Computed values

| crystal | symmetry | system | theory | remark | result |
|---|---|---|---|---|---|
| gaseous Al(nBu)Cl2 | - | name: butyldichloroaluminium | G0W0@ωB97X-D3(BJ)//ωB97X-D3(BJ) | not checked against measurements | binding energy of occupied level 8 (counted from the highest, with levels of like energy grouped) 14.0 eV; binding energy of occupied level 9 (counted from the highest, with levels of like energy grouped) 15.0 eV; binding energy of occupied level 10 (counted from the highest, with levels of like energy grouped) 16.4 eV; binding energy of occupied level 11 (counted from the highest, with levels of like energy grouped) 19.3 eV; binding energy of occupied level 12 (counted from the highest, with levels of like energy grouped) 21.5 eV; binding energy of occupied level 13 (counted from the highest, with levels of like energy grouped) 23.6 eV |
| fluorite calcium fluoride | - | migration of the Ga interstitial, path: the lowest for long-range travel, charge +1 | DFT-PBEsol | a rival form or path lies close; not checked against measurements | migration volume (positive if pressure raises the barrier) 10.7 Å³; slope of the migration barrier with tensile biaxial strain in the (001) plane (minimum over orientations) -114 meV/%; slope of the migration barrier with tensile biaxial strain in the (001) plane (maximum over orientations) -64 meV/%; slope of the migration barrier with tensile strain under uniaxial stress along [110] (minimum over orientations) -60 meV/%; slope of the migration barrier with tensile strain under uniaxial stress along [110] (maximum over orientations) 22 meV/% |
| bare monoclinic HfO2(-111) | - | band of the symmetric C-H stretch of CH3 bonded to N (the lower in wavenumber of 2 such; 2 modes per cell) at the reacting site after the step SiMe2(NMe2)2 → SiMe2(NMe2)* + NMe2*, 1.3 nm² cell | r2SCAN+rVV10 | not checked against measurements; the product may have lower forms | infrared intensity (per cell, field normal to the surface) 97 km/mol |
| hexagonal lanthanum oxide | P-3m1, No. 164 | N–Y complex (N_O–Y_La), charge 0, spin 1/2, on the O site with 6 La at a mean 2.73 Å, about Cs symmetry, nucleus: La with 6 O at 2.36 to 2.76 Å and 1 N at 2.77 Å, 2.77 Å from the atom with the most spin, mean of 2 alike | PBEsol on HSE06 geometries | the isotropic part lacks core polarization | isotropic ¹³⁹La hyperfine coupling a 0.03 MHz; axial ¹³⁹La hyperfine coupling b (A∥ = a + 2b) 12.3 MHz |